First-principles data

## elemental silicon [Fd-3m], S substituting for Si at the 90° Shockley partial, Burgers vector 1/6⟨112⟩, line along ⟨110⟩, glide plane (111), core structure: glide set, with the single-period reconstruction, one defect per 15.4 Å of line
HSE06 on r²SCAN geometries results
remark: not checked against measurements
most stable charge state at the dislocation core with the Fermi level at mid-gap: 0.00 e
most stable charge state in the bulk with the Fermi level at mid-gap: 1 e
Fermi level above the bulk VBM at which the defect at the core changes between charge states +1 and 0: 0.41 eV
(+2/+1) transition level above the bulk valence band maximum for the defect in bulk material: 0.55 eV
(+1/0) transition level above the bulk valence band maximum for the defect in bulk material: 0.92 eV

## Ge-Si bond oxidation in an aqueous medium with H2O2 as the oxidizing agent (SiGe represented by a Ge(SiH3)2(OH)-SiH3 cluster), 3 further explicit waters, etchant at 1 mol/L, a second alternative to the lowest path found, multistep oxidation
LC-ωPBE-D3(BJ)/SMD//B3LYP-D4 results
remark: this method missed its lab check; ωB97M-V's barriers for Ge and SiGe are far above those from measured etch rates
ΔG‡ at 25 °C (maximum rise in G from the reactants or any prior minimum): 120.0 kJ mol⁻¹

## wurtzite ZnO with Zr on 2.08% of the cation sites and compensating vacancies on 2.08% of the cation sites, stress-free, one quasi-random Zn46ZrO48 cell
r²SCAN+rVV10 results
effective coordination number of Zn: 4.0
average first-shell bond length of Zn: 1.966 angstrom
effective coordination number of Zr: 4.4
average first-shell bond length of Zr: 2.032 angstrom
effective coordination number of O: 3.9
average first-shell bond length of O: 1.968 angstrom

## wurtzite CdSe [P63mc], K on Cd's site
r²SCAN+rVV10 with HSE06 band edges + a polaron self-interaction correction results
remark: such peaks were too low in GaN; this method missed its lab check on levels
luminescence peak if a centre of charge 0 captures an electron radiatively: 0.79 eV

## gaseous NbCl5, name: niobium pentachloride
G0W0@ωB97X-D3(BJ)//ωB97X-D3(BJ) results
remark: not checked against measurements
E_B of occupied level 7 (numbered from the HOMO, degenerate levels grouped): 14.4 eV
E_B of occupied level 8 (numbered from the HOMO, degenerate levels grouped): 24.9 eV
E_B of occupied level 9 (numbered from the HOMO, degenerate levels grouped): 25.4 eV
E_B of occupied level 10 (numbered from the HOMO, degenerate levels grouped): 25.8 eV

## ordered Hf0.5Zr0.5O2 [Pc], Sc replacing Hf complexed with an O vacancy, on the O site with 2 Hf + 1 Zr neighbours at a mean 2.11 Å, net spin 0 μB at charge +1 and 1 μB at charge 0
HISS results
remark: the host also self-traps holes; such values missed their lab check
E_em^vert (h⁺ capture, initial q = 0): 3.50 eV
vertical photoionization energy for hole emission from charge state +1: 5.90 eV

## V_O defect in the vicinity of the interface between HfO2/SiO2 and Si0.5Ge0.5(001) coherently strained to Si, 0.3 Å into the Si0.5Ge0.5 from interface 1, the upper (001) face of Si0.5Ge0.5 against SiO2, total charge 0, reaction: Si-Si + H2O → Si-OH + H-Si
HSE06 results
remark: one path at one site in one model; the molecule starts bonded to another atom; not checked against measurements
E_a,fwd: 3.30 eV
total-energy change from initial to final state: 1.68 eV

## hexagonal lanthanum(III) oxide [P-3m1], F replacing O complexed with Y replacing La, charge +1, on the O site with 6 La at 2.73 Å, atom: Y with 6 O at 2.20 to 2.58 Å and 1 F at 2.86 Å, part of the defect
PBEsol ΔSCF on r²SCAN geometries results
remark: such values missed their lab check, which had only other elements
Y 3d binding energy minus that of yttrium substituting for lanthanum in charge state 0: 0.10 eV

## HfF4(100) with one added HfF4 unit, reaction HfBr3* + F* + SiBr4(g) → HfBr4* + SiFBr3(g) at the added Hf atom (originally bonded to 6 F), 1.52 nm² cell
HSE06-D3(BJ)//r²SCAN+rVV10 results
remark: not checked against measurements; a state may be metastable
reaction energy of the ligand's uptake: -0.09 eV

## adjacent substitutional niobium (on the tungsten site) and carbon (on the sulfur site) in free-standing monolayer 2H-WS2
HSE06 results
remark: not checked against measurements
pairing energy (neutral defects, positive = bound): 0.01 eV

## polar Pca2₁ HfO2 containing Y on 6.25% of cation sites together with compensating O-site vacancies on 1.56% of O sites, clamped to the polar phase's (001) plane at +2% biaxial strain, in its own lowest orientation, one quasi-random Hf30Y2O63 cell
PBEsol results
remark: not checked against measurements
calculated band gap (counting any defect levels): 3.49 eV

## single Ge atom adsorbed on Rh(111)
PBEsol results
remark: not checked against measurements
adatom binding energy relative to the free atom (negative = bound): -5.519 eV

## hydroxylated (001) face of anatase-phase TiO2 bearing 4.7 terminal OH groups per square nanometer, C atom (bonded to H, C and N; 2.3 Å above the adsorbate-free surface's top heavy atom) of intact adsorbed imidazole, coverage 0.78 per nm²
HSE06 ΔSCF on r²SCAN+rVV10 geometries results
remark: the real surface's full reconstruction is left out
C 1s BE (vs. E_vac of the adsorbate-free surface, one-point calibration to experiment): 291.63 eV

## cleavage of the Si-N bond in Si(NH2)2(OH)-NHSiH3 (a Si3N4 model cluster) by aqueous F⁻, 1 further explicit water, etchant at 1 mol/L, associative path
ωB97M-V/C-PCM//B3LYP-D4 results
remark: this method missed its lab check; with so few waters the separated reactants lie too high, so the etchant seems too reactive
G(reactant complex) − G(separated reactants) at 25 °C: -0.2 kJ mol⁻¹
free energy of the Si–F bond-forming transition state TS1 relative to the isolated reactants at 25 °C: 24.4 kJ mol⁻¹
G_rel of the 1st intermediate (adduct, T = 25 °C, referenced to separated reactants): 9.2 kJ mol⁻¹
relative Gibbs energy of TS2 (hydrogen transfer, 25 °C, separated reactants as zero): 52.9 kJ mol⁻¹
Gibbs free energy of the second intermediate (adduct) relative to the separated reactants at 25 °C: 57.0 kJ mol⁻¹
relative free energy of the product complex (PC) at 25 °C, with the sum of the isolated reactants set to zero: 1.9 kJ mol⁻¹

## wurtzite GaN [P63mc], B on Ga's site next to Fe on Ga's site, charge +1, spin 3, about C1 symmetry, nucleus: Fe with 4 N at 1.94 to 2.06 Å, part of the defect and with the most spin
HSE06 results
remark: transition-metal guests' couplings missed their lab check; a state with opposed spins is lower; not HSE06's ground state; the orbital term is left out, and may be large
⁵⁷Fe hyperfine principal value of smallest magnitude: -12.6 MHz
⁵⁷Fe principal HFCC (middle of the three by magnitude): -12.7 MHz
⁵⁷Fe HFC tensor eigenvalue of greatest magnitude: -13.1 MHz
⁵⁷Fe Fermi contact hyperfine term due to core spin polarization: -22.9 MHz

## O diffusion along the Σ11 symmetric tilt grain boundary of fcc Al with boundary plane (113) and tilt axis [1-10]
r²SCAN results
remark: this method missed its lab check
E_m of interstitial O along [1-10]: 0.75 eV
E_m of interstitial O along [33-2]: 1.06 eV

## short-circuited Cr(111)/HfO2(111)/Cr(111) capacitor with the film in the ferroelectric Pca2_1 phase, 6 cation planes thick, bcc Cr strained to fit the film, abrupt single-domain model, polarization counted from cubic fluorite
r²SCAN+rVV10 results
remark: this method missed its lab check; the electrode is strained by up to 5.6%; sensitive to spin; includes any change in the interface's bonding
ΔΦ_B for electrons (P away from electrode − P toward electrode): -0.46 eV
eff. screening length: -0.052 angstrom

## reaction Al(hfac)I2* → Al(hfac)I* + I* on Al/Cu-terminated η2-CuAl(001) (axes b < c < a), hfac: hexafluoroacetylacetonate
RPBE//rev-vdW-DF2 results
remark: this method puts whole depositions too far uphill
ΔE of reaction with adsorbates at infinite separation: -0.95 eV

## the reaction SiF4* → SiF3* + F* on Ru/Si-terminated CsCl-type RuSi(110) precovered with 12.3 F per nm², 0.97 nm² cell
harmonic transition-state theory on rev-vdW-DF2 results
remark: this method missed its lab check on clean surfaces' barriers; the surface itself rearranges; the layer rearranges into a lower form than its reference; an adsorbed state may be short-lived; the layer has a lower arrangement that the search missed; counts from the reactant's rearranged layer; may include a further rebuilding of the surface
log10 of the forward rate constant in s⁻¹ at 200 °C: -10.4
log10 of the forward rate constant in s⁻¹ at 300 °C: -6.6
log10 of the forward rate constant in s⁻¹ at 400 °C: -3.9

## Si vacancy decorated with 3 H atoms near the interface of HfO2 on Si(001), 3.1 Å into the Si from interface 1, the upper (001) face of Si against HfO2
HSE06 results
remark: one site in one model; shallow levels aren't counted
energetically favored charge state with E_F at the VBM of silicon: 1 e
stable charge q with the Fermi energy at the bottom of the Si conduction band: -1 e

## amorphous gallium zinc oxide with an atomic Ga:Zn ratio of 1:2, O atom (bonded to 4 Zn; 3.40 Å from the defect) at an O vacancy with one H 3.8 Å away (charge -1; as H on metal; the missing O was bonded to 2 Ga and 1 Zn; the metals nearest to the vacant site are Zn at 1.7 Å, Ga at 1.8 Å, Zn at 2.1 Å, Zn at 2.4 Å and Zn at 2.8 Å)
LAK on r²SCAN geometries results
remark: such values missed their lab check; a learned potential made the glass; metals trap two of the electrons, and in HSE06 such forms are almost never as stable as charge +1
nuclear quadrupole coupling constant C_Q of ¹⁷O: -2.67 MHz

## reaction HfCp(NH)Cl* → Hf(NH)Cl* + (Cp)* on Hf/N-terminated HfN(100)
harmonic transition-state theory on RPBE//rev-vdW-DF2 results
remark: the barrier may be too low, as DFT didn't follow the whole path; a much lower path may exist; DFT didn't follow the whole path
log10 of the forward rate constant in s⁻¹ at 200 °C: -3.0
log10 of the forward rate constant in s⁻¹ at 300 °C: -0.2
log10 of the forward rate constant in s⁻¹ at 400 °C: 1.8
log10 of the backward rate constant in site⁻¹ s⁻¹ at 300 °C and unit coverages: 4.2

## reaction SiCl4* → SiCl3* + Cl* on Si-terminated C54-TiSi2(111) precovered with 10.3 Cl per nm², 1.36 nm² cell
rev-vdW-DF2 results
remark: this method missed its lab check on clean surfaces' barriers; the layer has a lower arrangement that the search missed; the barrier may be too high, as the path starts above the reactants' lowest state; the surface itself rearranges; counts from the reactant's rearranged layer; the top may be too high, as its layer is in a higher form than the reactant's; may include a further rebuilding of the surface; the barrier may be too low, as DFT didn't follow the whole path
transition-state energy relative to the gas-phase reactant: 1.72 eV

## reaction MoO2(acac)2* + O* → MoO2(CH3C(O)CHC(CH2)O)(acac)* + OH* on Mo(321) precovered with 7.8 O per nm², 1.67 nm² cell, acac: acetylacetonate
r²SCAN+rVV10//rev-vdW-DF2 results
remark: the same calculation in rev-vdW-DF2 missed its lab check on clean surfaces' barriers; the layer rearranges into a higher form than its reference, and a lower one may exist; no saddle, and the path may rise further
barrier along the proposed path, relative to the separately adsorbed reactants: 1.44 eV

## the aqueous cleavage of the Si-Ge bond of Si(GeH3)2(OH)-GeH3 (a cluster model of SiGe) by HF with H3O⁺, 3 further explicit waters, etchant at 1 mol/L, its parts already together, associative path
ωB97M-V/SMD//B3LYP-D4 results
remark: this method missed its lab check; the change with temperature is unreliable; ωB97M-V's barriers for Ge and SiGe are far above those from measured etch rates
ΔG‡ at 80 °C (maximum rise in G from the reactants or any prior minimum): 114.0 kJ mol⁻¹
log10 k (Eyring, per bond, k in s⁻¹, 80 °C, 1 M preassociated etchant): -4.0

## (20-21)[1-210] symmetric tilt boundary in hexagonal close-packed Ru, pulled along its normal at 0 K with the lateral lattice held, 44-site bicrystal 2.7 Å across at its narrowest with boundaries 13 Å apart, 450 eV cutoff, strain counted from the clean bicrystal's length, tension positive
r²SCAN results
normal stress σ_n (ε = 0%): 0.1 GPa
normal stress σ_n (ε = 3%): 15.2 GPa
normal stress σ_n (ε = 6%): 26.6 GPa
normal stress σ_n (ε = 9%): 34.4 GPa
normal stress σ_n (ε = 12%): 36.2 GPa
normal stress σ_n (ε = 12.75%): 36.0 GPa

## SiO2(101) (α-cristobalite, 4.9 single silanols/nm²), band of the Si-O stretch of O bonded to Hf and Si (mixed with the O-C stretch of CH3 bonded to O; one mode per cell) at the reacting site after the step O-H* + Hf(OMe)4 → O-Hf(OMe)3* + MeOH, 1.6 nm² cell
r²SCAN+rVV10 results
remark: the product may have lower forms
avg. bond length (stretching bonds): 1.603 angstrom
Cartesian force constant of the bonded pair projected onto the bond axis: 27.4 eV/Å²
contribution of the assigned motion to the band: 46 %

## the reaction CH2N* → HCN* + H* on Al/Ru-terminated RuAl(110)
optB88-vdW//rev-vdW-DF2 results
remark: the same calculation in rev-vdW-DF2 missed its lab check
E_a from the adsorbed reactant: 0.89 eV

## rhodium monosilicide [Pnma], vacancy-mediated migration of Nb, on Rh's site, paired with a vacancy of Rh, axes b < a < c
r²SCAN results
remark: not checked against measurements; an upper bound; activation energies built on it missed their lab check
activation energy for migration in the [010] direction: 2.83 eV
upper bound on the 3D migration barrier: 3.06 eV
highest saddle-point energy for solute jumps, relative to the most stable solute–vacancy pair: 1.84 eV

## atomic H adsorbed on Si-terminated IrSi(011) (axes b < a < c) precovered with 5.1 OH per nm², 1.57 nm² cell
rev-vdW-DF2 results
total net Bader charge summed over the adsorbate atoms: -0.05 e
work function change upon adsorption, ΔΦ: -0.02 eV
ω_max of the adsorbate (harmonic): 2135 cm-1

## HCOO(ads) on Ir(211) (1.6 CH3C5H4/nm² preadsorbed), 1.82 nm² cell
optB88-vdW//rev-vdW-DF2 results
remark: the same calculation in rev-vdW-DF2 missed its lab check on clean surfaces
formation energy relative to H2O(g), CH4(g) and H2(g): 0.29 eV

## vanadium(III) nitride [P-6m2], Mo replacing vanadium
r²SCAN results
net Bader charge of molybdenum: 1.47 e
Mo site moment, m(Mo): 0 μB
trace of the relaxation volume tensor: 3.2 Å3
minimum Mo-N distance: 2.08 angstrom
minimum Mo-V distance: 2.66 angstrom